| crystal | space group | functional | remark | enthalpy of formation [eV per atom] | experiment |
|---|---|---|---|---|---|
| Rb2PbCdI6 | P4/mmm, tetragonal | AM05 | - | -1.09 | - |
| Ti2CoCu | P21/m, monoclinic | PET-OMat-S (machine-learned potential) | - | -0.17 | - |
| LaAgSeTe | P21/c | SevenNet-0+D3(BJ) (machine-learned potential) | - | -1.27 | - |
| CaF2-type NiSi2 | - | r2SCAN | - | -0.35 | formation enthalpy = -20.7 kcal/mol (CaF2 type) |
| Mo2IrCu | Pmm2 | revPBE | doubtful: it includes the strain energy of another functional's geometry | -0.03 | - |
| Sr2RuNbO6 | I4/m, tetragonal | SevenNet-l3i5 (machine-learned potential) | - | -2.36 | - |
| WReS2Te2 | Pm, monoclinic | PBE+D3(BJ) | - | -0.32 | - |
| TiWO5 | Cc, monoclinic | WC | doubtful: it includes the strain energy of another functional's geometry | -2.51 | - |